Computed values

| formula | symmetry | system | method | result |
|---|---|---|---|---|
| orthorhombic TaCrN<sub>2</sub> | Pmm2, no. 25 | - | MACE-MPA-0 (machine-learned potential) | shear modulus (Hill average) 145.3 GPa; Young's modulus (Hill average) 370.6 GPa; Poisson's ratio (Hill average) 0.275; longitudinal speed of sound in a polycrystal 6.473 km/s; transverse speed of sound in a polycrystal 3.606 km/s; elastic Debye temperature 560.7 K |
| tetragonal LaYCu<sub>2</sub>Sb<sub>4</sub> | P4mm, no. 99 | under biaxial strain of +1.2% in the (110) plane | DFT (PBEsol) | lattice constant a 4.304 Å; lattice constant c 10.09 Å; density 7.479 g/cm³; mean distance to the nearest neighbour 2.869 Å; shortest distance from Cu to its first shell of neighbours 2.644 Å; longest distance from Cu to its first shell of neighbours 2.645 Å |
| monoclinic NaBiO<sub>3</sub> | C2/m, no. 12 | - | DFT (PBEsol) | formation energy -1.17 eV per atom |
| hexagonal PtBi | P6<sub>3</sub>/mmc, no. 194 | constrained to the PtSn lattice | DFT (PBE) | lowest optical phonon at the zone centre (negative if imaginary) 92.06 cm⁻¹ |